Computed values

With DFT (PBE), we obtain for Sr₂Mn₃Au₆ [C2/c] a maximum local spin moment of 3.690 Bohr magnetons.
With DFT-LDA, we obtain for Ir₃Al [Pm3̄m] (on the lattice of Ir3In) a calculated energy band gap of 0.00 eV.
With DFT (PBE), we obtain for ScInAlN₃ [P3m1] a hole eff. mass (directional harmonic avg.) of 0.707 m_e.
Calculations on BaCaSn₂O₆ [P4/mmm] with vdW-DF-cx yield an electron effective mass m* of 0.17 m_e.
With DFT (PBEsol), we obtain for tetragonal CsPbI₃ (-4.5% biaxial strain in the (001) plane) a perpendicular strain ε⊥ along the (001) normal of 2.023 %.
Calculations on InSbSe₃ [R3m] (-0.75% biaxial strain in the (0001) plane) with mBJ yield a hole eff. mass (directional harmonic avg.) of 0.607 m_e.
With r2SCAN+D3(BJ), we obtain for zinc-blende MgTe (remark: doubtful: it includes the strain energy of another functional's geometry) a heat of formation of -1.03 eV atom⁻¹. When MgTe (wurtzite (B4), P63mc) is measured, the formation enthalpy is -208 kJ/mol (298 K).
Calculations on Ba₁₀N₅ClBr₄ [R3̄m] (+2.25% uniaxial strain along [11-20]) with PET-OMAD-S (machine-learned potential) yield a strain energy per atom of 1.722 meV atom⁻¹ and a uniaxial tensile stress (negative in compression) of 0.871 GPa.